DFT results

- IrNiO₄ (P2/c): DFT (PBEsol) net spin moment 0.06 μB per atom
- Pt₅Cu (C2/m), (110) facet, film 8.0 angstroms in thickness: DFT (PBEsol) electron work function 5.37 eV
- Ta₂Mo₂C₃ (C2/m), (001) facet, film 5.2 angstroms in thickness: DFT (r2SCAN) density of electronic states g(E) within roughly 0.2 eV on either side of the Fermi level 0.492 states/eV per atom
- Hf₆Zr₂N (Fm-3m), (111) facet, film 5.1 angstroms in thickness: hybrid DFT (HSE06) calculated band gap E_g 0.00 eV
- LaCuGa (P31m): DFT (LDA) density of electronic states g(E) within roughly 0.4 eV on either side of the Fermi level 0.613 states/eV per atom
- MoNi₂Al (P4/mmm): MACE-MPA-0 (machine-learned potential) (remark: without LO-TO splitting) ω_max(Γ) 286 1/cm
- AsNbO4 (P-1), neutral Nb interstitial, 36-atom cell, from the pure elements: rVV10 E_form -0.42 eV
- Ni₆Sb (P4/mmm), Co-on-Ni substitution (site 2 of 3), sublattice concentration 1/24: DFT (r2SCAN) energy of substitution -0.09 eV
- RhAl₈ (I4/mmm), (100) facet, film 4.2 angstroms in thickness: WC (remark: doubtful) density of electronic states g(E) within roughly 0.2 eV on either side of the Fermi level 0.618 states/eV per atom
- Rh2In2Sn (P-3m1): DFT (PBEsol) formation energy -0.43 eV per atom
- Rb₃KAu₂Sb₂ (Pm), Sr-on-Rb substitution (site 1 of 3), sublattice concentration 1/12: PET-MAD-S 1.6 (machine-learned potential) energy of substitution -0.44 eV
- Ca₂BN₂F (Pnma), (001) facet, film 14.9 angstroms in thickness: HISS (remark: doubtful: it includes the strain energy of another functional's geometry) specific surface energy 0.86 J/m^2